r2SCAN on HSE06 geometries predicts that B on N's site in BN in F-43m (charge -1, spin 1/2, about C3v symmetry, nucleus: B with 3 N at 1.57 to 1.59 Å and 1 B at 1.60 Å, 1.6 Å from the atom with the most spin, mean of 3 alike) has a ¹¹B quadrupolar coupling constant CQ of -2.71 MHz and a ∫(ρ↑ − ρ↓) dV over the atom's Voronoi cell of 0.022 electrons.